Calculated properties

We ran r2SCAN on cubic FeMo16W15 [F-43m] and found that its volume is 16 Å³/atom. We ran B3LYP on monoclinic Zn16PoO15 [Cm] and found that its volume is 13 Å³/atom. We ran HSE06 on rhombohedral RhSc15Zn8O32 [R-3m] and found that its volume is 12 Å³/atom. When tetragonal AlGaCu2Te4 [I-4] is calculated with r2SCAN, the volume is 27 Å³/atom. When BaPtSn [P213] is calculated with r2SCAN, the volume is 30 Å³/atom. When orthorhombic ZrBaTe3 [Pnma] is calculated with r2SCAN, the volume is 34 Å³/atom. We ran r²SCAN+rVV10 on Cr15Ta16O84(SeO4) [R3m] and found that its volume is 14 Å³/atom. When monoclinic VAgI3 [C2/m] is calculated with r²SCAN+U+rVV10, the volume is 34 Å³/atom.